Simulation summary

- AlGa<sub>2</sub>La<sub>3</sub>O<sub>9</sub> in P-3m1: r2SCAN (remark: has imaginary modes; without LO-TO splitting) ω<sub>max</sub>(Γ) 791 cm-1
- Hf<sub>2</sub>PSe<sub>2</sub> in R-3m: PBEsol with spin–orbit coupling resistivity temperature coefficient α at 300 K 0.36 % per K, resistivity ρ at T = 77 K 7.1 uOhm cm, 8 nm wire resistivity at 300 K along the best of three axes 43 uOhm cm, current-weighted electron mean free path at 300 K 5.9 nm, Drude relaxation time at 300 K 8.2 fs, electronic thermal conductivity from the Wiedemann–Franz law at 300 K 19 W m⁻¹ K⁻¹
- PtLaSbO<sub>6</sub> in P312, p-type carriers: HSE06 with spin–orbit coupling (remark: The holes are so heavy that they may hop rather than move in bands, which the calculation assumes) thermoelectric power at 600 K and a carrier density of 1e+18 cm⁻³ 842 uV/K, thermoelectric power at 600 K and a carrier density of 1e+19 cm⁻³ 644 uV/K, thermoelectric power at 600 K and a carrier density of 1e+20 cm⁻³ 445 uV/K, thermoelectric power at 600 K and a carrier density of 1e+21 cm⁻³ 245 uV/K
- Cu<sub>2</sub>SrO<sub>4</sub> in I4<sub>1</sub>/a, 600 K: r2SCAN phonon thermal conductivity along the a axis 6.6 W m⁻¹ K⁻¹, b-direction phonon thermal conductivity k<sub>ph</sub> 6.6 W m⁻¹ K⁻¹, lattice thermal conductivity along [001] 7.3 W m⁻¹ K⁻¹